At the r2SCAN+rVV10 level, LiMg4Ru2H13 (lithium magnesium ruthenium hydride) (No. 194) shows a G-modulus of 47 GPa and a modulus of elasticity in tension of 115 GPa.
At the DFT (r2SCAN) level, YHfONTe (P-3m1) shows a G-modulus of 71 GPa and a modulus of elasticity in tension of 178 GPa.
At the r2SCAN+rVV10 level, BiIrTe (bismuth iridium telluride) (No. 198) shows a G-modulus of 77 GPa and a modulus of elasticity in tension of 191 GPa.
At the DFT (PBEsol) level, NiTe2 (Pnma) shows a G-modulus of 37 GPa and a modulus of elasticity in tension of 95 GPa.
At the DFT (r2SCAN) level, Li7Si2 (P-3m1) shows a G-modulus of 28 GPa and a modulus of elasticity in tension of 66 GPa.
According to r2SCAN+rVV10, Th3Sn2S3 (thorium tin sulfide) (No. 139) has a G-modulus of 53 GPa and a modulus of elasticity in tension of 135 GPa.
According to DFT (r2SCAN), Co4Si7P (No. 215) has a G-modulus of 77 GPa and a modulus of elasticity in tension of 204 GPa.
According to r2SCAN+rVV10, Cu2ZnI4 (copper zinc iodide) (No. 121) has a G-modulus of 13 GPa and a modulus of elasticity in tension of 34 GPa.
At the DFT (r2SCAN) level, Li3Pt4Ge (lithium platinum germanide) (No. 229) shows a G-modulus of 69 GPa and a modulus of elasticity in tension of 180 GPa.
At the DFT (r2SCAN) level, intermetallic Co5Pt4 (No. 139) shows a G-modulus of 89 GPa and a modulus of elasticity in tension of 236 GPa.
According to DFT (r2SCAN), OsTc5N3 (osmium technetium nitride) (No. 160) has a G-modulus of 193 GPa and a modulus of elasticity in tension of 494 GPa.
According to DFT (PBEsol), MgSi7C7 (No. 156) has a G-modulus of 151 GPa and a modulus of elasticity in tension of 357 GPa.
According to DFT (LDA), NiRu3Al4 (P4/mmm) has a G-modulus of 111 GPa and a modulus of elasticity in tension of 286 GPa.
At the DFT (r2SCAN) level, RbBePO4 (rubidium beryllium phosphate) (No. 33) shows a G-modulus of 38 GPa and a modulus of elasticity in tension of 95 GPa.
According to DFT (r2SCAN), TlGa4Al3I16 (thallium gallium aluminum iodide) (No. 1) has a G-modulus of 3 GPa and a modulus of elasticity in tension of 8 GPa.
At the r2SCAN+rVV10 level, Sc4Sb3Te (No. 65) shows a G-modulus of 44 GPa and a modulus of elasticity in tension of 110 GPa.
At the DFT (r2SCAN) level, intermetallic FeCo3 (No. 221) shows a G-modulus of 68 GPa and a modulus of elasticity in tension of 183 GPa.
At the DFT (r2SCAN) level, HfAl3 (P4/mmm) shows a G-modulus of 92 GPa and a modulus of elasticity in tension of 217 GPa.
At the DFT (r2SCAN) level, Sn2GeRuS4 (No. 1) shows a G-modulus of 35 GPa and a modulus of elasticity in tension of 88 GPa.
According to r2SCAN+rVV10, Tl2PdAs4Se8 (No. 8) has a G-modulus of 6 GPa and a modulus of elasticity in tension of 18 GPa.
At the DFT (r2SCAN) level, ZrGe3 (zirconium germanide) (No. 63) shows a G-modulus of 73 GPa and a modulus of elasticity in tension of 179 GPa.
At the DFT (r2SCAN) level, PbIn2S4 (Pnma) shows a G-modulus of 28 GPa and a modulus of elasticity in tension of 74 GPa.
According to r2SCAN+U, AlCr12Rh7O48 (aluminum chromium rhodium oxide) (No. 146) has a G-modulus of 30 GPa and a modulus of elasticity in tension of 69 GPa.
At the DFT (r2SCAN) level, TmYO2(O2) (No. 8) shows a G-modulus of 62 GPa and a modulus of elasticity in tension of 165 GPa.
At the DFT (PBEsol) level, Cr3N (chromium nitride) (No. 182) shows a G-modulus of 153 GPa and a modulus of elasticity in tension of 390 GPa.
At the DFT (r2SCAN) level, Cu5AlSi (copper aluminum silicide) (No. 8) shows a G-modulus of 63 GPa and a modulus of elasticity in tension of 166 GPa.
Experiment gives ZnF2 (P42/mnm) a shear modulus of 39.4 GPa. At the DFT (r2SCAN) level, PdF2-type zinc fluoride shows a G-modulus of 49 GPa and a modulus of elasticity in tension of 130 GPa.
According to DFT (r2SCAN), KBaBiNbO6 (No. 216) has a G-modulus of 80 GPa and a modulus of elasticity in tension of 202 GPa.
According to DFT (PBEsol), Sc2Hg2O (scandium mercury oxide) (No. 227) has a G-modulus of 30 GPa and a modulus of elasticity in tension of 81 GPa.
According to DFT (r2SCAN), AgAs6 (silver arsenide) (No. 148) has a G-modulus of 19 GPa and a modulus of elasticity in tension of 46 GPa.
At the DFT (r2SCAN) level, intermetallic Hf2Ta (No. 164) shows a G-modulus of 30 GPa and a modulus of elasticity in tension of 83 GPa.
At the DFT (r2SCAN) level, Li6TaTe3SeI3 (No. 146) shows a G-modulus of 7 GPa and a modulus of elasticity in tension of 18 GPa.